## cyclo[CH2CHCHCHCHCH] adsorbed on Si-terminated C49-TiSi2(021) (axes a < c < b)
rev-vdW-DF2 results
remark: the surface itself rearranges
shortest bond from adsorbate C to surface Ti: 2.31 Å
shortest bond from adsorbate C to surface Si: 1.92 Å
longest C-C bond length within the adsorbate: 1.55 Å

## CO on unpassivated TiN(100), coverage 0.86 per nm², intact
RPBE results
remark: the program warned about an electronic state
shortest bond from adsorbate C to surface Ti: 2.16 Å

## CH3CH2CH2 adsorbed on Si/Ti-terminated Ti5Si3(0001)
rev-vdW-DF2 results
remark: the program warned about an electronic state
shortest bond from adsorbate C to surface Ti: 2.33 Å
shortest bond from adsorbate H to surface Ti: 1.99 Å
longest C-C bond length within the adsorbate: 1.54 Å
C-H bond length within the adsorbate: 1.14 Å

## CO on an unpassivated rutile TiO₂(110) surface, coverage 0.87 per nm², intact
r²SCAN+rVV10 results
shortest bond from adsorbate C to surface Ti: 2.41 Å
largest change in C-O bond length on adsorption: -0.006 Å

## HfCp(NMe2)3 adsorbed on bare Ti(0001), coverage 0.84 per nm², intact
r²SCAN+rVV10 results
remark: the slab's magnetism is unchecked; the slab's magnetism is probably much exaggerated; at best metastable, as a reacted form is lower in r2SCAN+rVV10
shortest bond from adsorbate C to surface Ti: 2.08 Å
largest change in Hf-C bond length on adsorption: 0.158 Å
largest change in C-C bond length on adsorption: 0.137 Å
largest change in C-H bond length on adsorption: 0.024 Å